DFT results

crystal & system & method & remark & result \\
\hline
amorphous In-Ga-Zn-O (In:Ga:Zn = 2:1:3) & In atom (bonded to 5 O; 3.23 Å from the defect) at an O vacancy holding one H (charge +1; as H on metal; the missing O was bonded to 2 In and 2 Zn; nearest metals In at 1.9 Å, Zn at 1.9 Å, In at 2.4 Å, Zn at 2.4 Å and Zn at 3.7 Å) & LAK on r²SCAN geometries & such values missed their lab check, which had only other elements; a learned potential made the glass & ¹¹⁵In quadrupolar coupling constant C_Q -259 MHz \\
the reaction SiCl2OCH(CH3)2* → SiClOCH(CH3)2* + Cl* on Si-terminated C54-TiSi2(111) & - & harmonic transition-state theory on RPBE//rev-vdW-DF2 & - & log10(k$_1$/s⁻¹), forward step, T = 200 °C 8.8; log10(k$_1$/s⁻¹), forward step, T = 300 °C 9.5; log10(k$_1$/s⁻¹), forward step, T = 400 °C 10.0; log10 k$_b$ (s⁻¹ per site, unit coverages) at 300 °C 10.3 \\